DFT results

According to HSE06 hybrid DFT, BeZn4Se5 (I-4) has a formation energy per atom of -0.87 eV per atom.

At the vdW-DF level, BaPbMnO4 (I4mm) (remark: doubtful: it includes the strain energy of another functional's geometry) shows a formation energy per atom of -2.16 eV per atom.

At the PET-MAD-S 1.6 (machine-learned potential) level, WV2Ge2Si4 (C2/m) shows a formation energy per atom of -0.22 eV per atom.

According to r2SCAN meta-GGA, CsLiZnF6 (P-31c) has a formation energy per atom of -2.17 eV per atom.

According to DFT (PBEsol), Zr3NbN (Pm-3m) (remark: doubtful: two programs disagree under PBEsol) has a formation energy per atom of -0.75 eV per atom.

At the r2SCAN meta-GGA level, Ga3AlNSb3 (R3m) shows a formation energy per atom of -0.01 eV per atom.

At the PET-OMat-S (machine-learned potential) level, AuAg5Sn6 (P-3m1) shows a formation energy per atom of -0.01 eV per atom.

At the HSE06 hybrid DFT level, La4GeAsTe2 (P2/m) (remark: doubtful: it includes the strain energy of another functional's geometry) shows a formation energy per atom of -1.71 eV per atom.

According to DFT (PBEsol), Cs4NiO4 (C2/m) has a formation energy per atom of -1.11 eV per atom.

At the HSE06+D3(BJ) level, CuOI (Pna2_1) shows a formation energy per atom of -0.21 eV per atom.

According to LDA+SOC, Pt5AgSi (P4/mmm) has a formation energy per atom of -0.25 eV per atom.

At the DFT (PBEsol) level, In3N2P (Cmc2_1) shows a formation energy per atom of -0.03 eV per atom.